[B3LYP-D4/C-PCM with 12 explicit outer waters] [Sn(C3H4N2)(OH)(H2O)2]⁺(aq), seesaw, singlet, ligand bound by 1 ring N, protonated at ring N; ligand, in any protonation state: pyrazole: mean bond length from Sn to the ligand's ring N = 2.335 Å, mean bond length from Sn to hydroxide = 2.108 Å, mean bond length from Sn to water = 2.510 Å, number of hydrogen bonds donated to the outer waters = 6, number of hydrogen bonds accepted from the outer waters = 3